DFT results

We ran DFT-r2SCAN on YbAgSb (Pnma) and found that its elastic tensor component C11 is 93.7 GPa, its elastic tensor component C12 is 37.4 GPa, its elastic tensor component C13 is 31.8 GPa, its elastic tensor component C22 is 103 GPa, its elastic tensor component C23 is 58.7 GPa and its elastic tensor component C33 is 102 GPa. We ran DFT-r2SCAN on CuSr₃Sb₂O₉ (#12) (remark: elastically unstable) and found that its elastic tensor component C44 is 1.8 GPa, its elastic tensor component C55 is 71.8 GPa, its elastic tensor component C66 is 30.5 GPa, its elastic tensor component C15 is 18.8 GPa, its elastic tensor component C25 is 3.2 GPa and its elastic tensor component C35 is 13.6 GPa. We ran DFT-r2SCAN on SnYSi (#63) and found that its elastic tensor component C44 is 40.9 GPa, its elastic tensor component C55 is 79.1 GPa and its elastic tensor component C66 is 54.2 GPa. We ran DFT-r2SCAN on PdNi₃TiHf₂As₄ (#6) and found that its elastic tensor component C11 is 214 GPa, its elastic tensor component C12 is 105 GPa, its elastic tensor component C13 is 93.0 GPa, its elastic tensor component C22 is 226 GPa, its elastic tensor component C23 is 107 GPa and its elastic tensor component C33 is 264 GPa. We ran r²SCAN+U on CoCuP₂O₇ (#1) and found that its elastic tensor component C24 is -15.9 GPa, its elastic tensor component C25 is 16.8 GPa, its elastic tensor component C26 is 29.9 GPa, its elastic tensor component C34 is -5.8 GPa, its elastic tensor component C35 is 51.8 GPa and its elastic tensor component C36 is 20.2 GPa. When GdWB4 (Pbam) is calculated with DFT-r2SCAN, the elastic tensor component C44 is 217 GPa, the elastic tensor component C55 is 214 GPa and the elastic tensor component C66 is 214 GPa. When Y2MnCrO6 (P21/c) is calculated with r²SCAN+U (remark: elastically unstable), the elastic tensor component C11 is 298 GPa, the elastic tensor component C12 is 154 GPa, the elastic tensor component C13 is 124 GPa, the elastic tensor component C22 is 311 GPa, the elastic tensor component C23 is 122 GPa and the elastic tensor component C33 is 343 GPa. When Ni₅S₄ (#121) is calculated with DFT-r2SCAN, the elastic tensor component C11 is 161 GPa, the elastic tensor component C12 is 79.3 GPa, the elastic tensor component C13 is 96.8 GPa, the elastic tensor component C33 is 207 GPa, the elastic tensor component C44 is 43.8 GPa and the elastic tensor component C66 is 50.4 GPa. When Ag₆ClF₅ (#12) is calculated with DFT-r2SCAN (remark: elastically unstable), the elastic tensor component C46 is 8.9 GPa. We ran r²SCAN+U on SnCrO₄ (#14) and found that its elastic tensor component C46 is -49.2 GPa. When Mo₆HfCs₈O₂₄ (#12) is calculated with DFT-r2SCAN, the elastic tensor component C44 is 6.4 GPa, the elastic tensor component C55 is 15.3 GPa, the elastic tensor component C66 is 6.2 GPa, the elastic tensor component C15 is 8.5 GPa, the elastic tensor component C25 is 0.2 GPa and the elastic tensor component C35 is 0.6 GPa. We ran DFT-r2SCAN on SrHfN2 (P4/nmm) and found that its elastic tensor component C11 is 165 GPa, its elastic tensor component C12 is 135 GPa, its elastic tensor component C13 is 81.3 GPa, its elastic tensor component C33 is 177 GPa, its elastic tensor component C44 is 52.9 GPa and its elastic tensor component C66 is 109 GPa. When IrRh (#12) is calculated with DFT-r2SCAN, the elastic tensor component C46 is 32.2 GPa. We ran DFT-r2SCAN on Rh₃ZrSc₂Si₃ (#38) and found that its elastic tensor component C11 is 251 GPa, its elastic tensor component C12 is 126 GPa, its elastic tensor component C13 is 141 GPa, its elastic tensor component C22 is 301 GPa, its elastic tensor component C23 is 98.1 GPa and its elastic tensor component C33 is 283 GPa. When Mg₂₃La₆Sb (#225) is calculated with DFT-r2SCAN, the elastic tensor component C11 is 60.6 GPa, the elastic tensor component C12 is 29.0 GPa and the elastic tensor component C44 is 29.5 GPa. We ran DFT-r2SCAN on CsS₂O₄ (#14) and found that its elastic tensor component C44 is 4.1 GPa, its elastic tensor component C55 is 6.4 GPa, its elastic tensor component C66 is 7.3 GPa, its elastic tensor component C15 is 3.2 GPa, its elastic tensor component C25 is 0.4 GPa and its elastic tensor component C35 is -1.0 GPa.